DFT results

B3LYP-D4/C-PCM predicts that TS1 of aqueous Cd-Te oxidation by H₂O₂ in the CdTe cluster model Cd(OH)(H₂O)₂-TeH (3 further explicit waters, etchant at 1 mol/L, multistep oxidation; at this point: Te-O forms, O-O breaks and H transfer) has a length of the Cd–Te bond to the leaving group of 2.739 Å and an imaginary frequency (absolute value) of 478 cm-1.